DFT results

Cl2 adsorption on fluorinated monoclinic HfO2(001), bridging F coverage 7.6 nm⁻², intact molecule, surface coverage 0.95 nm^-2 by r2SCAN+rVV10 (remark: one of several forms of this termination; the surface is metastable, as it has a lower form) => min. d(Cl–Hf), adsorbate Cl to surface Hf 2.74 Å, maximum change in Cl–Cl bond length upon adsorption 0.032 Å